First-principles data

crystal	space group	case	theory	remark	result
BeCTeTi	R3m	(11-20) surface plane, 6.7 Å film	PBEsol	doubtful: the cells may differ in a second way, such as a distortion that only some of them made, so their differences needn't come from the stated change	VBM depth below vacuum 4.9 eV
ordered Sn0.25Ge0.125Si0.625	R3m	neutral tin antisite on the germanium site, 32-atom cell, from the pure elements	r2SCAN	-	formation energy E_f 0.3 eV
C2Hf2N3Ti3	R3m	neutral vacancy on the titanium sublattice (site 3 of 3), 40-atom cell, from the pure elements	PBE	-	formation energy E_f 6.2 eV
Ag12AuIn3	Pmmm	cadmium-on-silver substitution (site 5 of 5), 8.33% Cd	r2SCAN	-	length of lattice vector a 4.106 Å; cell parameter along the b axis 5.952 Å; lattice parameter c 12.00 Å; doped-site bond distance d_avg, averaged over the 12 nearest neighbours 2.973 Å; ΔV/V (per-atom volumes) 1.131 %
VZn3	Pm-3m	neutral Zn-on-V antisite, 32-atom cell	WC	-	density of electronic states g(E) within roughly 0.4 eV on either side of the Fermi level 0.488 states/eV per atom
β-Ge3N4	P63/m	(0001) surface plane, 6.2 Å film	PET-MAD-S 1.6 (machine-learned potential)	-	surface formation energy 2.2 J/m^2
NiP2	-	(001) thin film, about 14 Å thick, with Se for the outermost P	r2SCAN	-	density of electronic states g(E) within roughly 0.2 eV on either side of the Fermi level 0.335 states/eV per atom
HfNbO6Sr2	P4/mmm	-	PBEsol+U	-	calculated energy gap 0.0 eV